First-principles data

crystal & case & theory & remark & result \\
\hline
hydroxylated m-HfO$_2$(-111) with terminal and bridging OH coverages of 2.3 and 2.3 nm⁻² & F atom (in F4HMoO; bonded to Mo, and to Hf of the surface; one of 2 alike) of the adsorbed product of the step O-MoF5* + H2O → O-MoF4(OH)* + HF (earlier: MoF6 binds at O-H and loses F as HF), coverage = 0.76/nm2 & r2SCAN+rVV10 & the product may have lower forms & r(F-Mo) 2.17 Å; fluorine–hafnium bond distance to the surface 2.14 Å; perpendicular height above the outermost heavy atom of the adsorbate-free substrate -0.2 Å \\
In-Ga-O in the amorphous phase (In:Ga at. ratio 1:2) & O atom (bonded to 1 In and 2 Ga at 1.87 to 2.10 Å), quenched structure 2, no defects & r2SCAN with semicore states & such values missed their lab check; a learned potential made the glass & oxygen-17 quadrupolar coupling C_Q 5.16 MHz \\
aqueous InCl$_2$(H$_2$O)-PH$_2$ + H$_3$PO$_4$ reaction (In–P cleavage, InP cluster model) & plus 3 explicit H2O, etchant conc. 1 M, route beginning with attachment of the incoming group to the metal & ωB97M-V/C-PCM//B3LYP-D4 & this method missed its lab check; includes the metal's uptake of water; the metal may hold too few waters & free energy of the pre-reaction complex with respect to the isolated reactants at 25 °C 11.7 kJ mol⁻¹; relative Gibbs energy of TS1 (In-O formation, 25 °C, separated reactants taken as zero) 21.2 kJ mol⁻¹; Gibbs free energy of the first intermediate (bond intact, new non-water ligand on the metal) relative to the separated reactants at 25 °C -14.0 kJ mol⁻¹; G(TS2, 2 H transfers) − G(separated reactants) at 25 °C 50.9 kJ mol⁻¹; relative Gibbs energy ΔG of INT2 (bond uncleaved, incoming non-water group bound to the metal, 25 °C, separated reactants as zero) -29.3 kJ mol⁻¹; G(TS3, In-P breaking) − ΣG(isolated reactants) at 25 °C 2.4 kJ mol⁻¹ \\
loss of one H from SiHOC(CH$_3$)(CHC(CH$_3$)(O))* to form SiOC(CH$_3$)(CHC(CH$_3$)(O))* and H* on iridium (111) & - & optB88-vdW//rev-vdW-DF2 & the same calculation in rev-vdW-DF2 missed its lab check & forward activation barrier from the adsorbed reactant 0.42 eV \\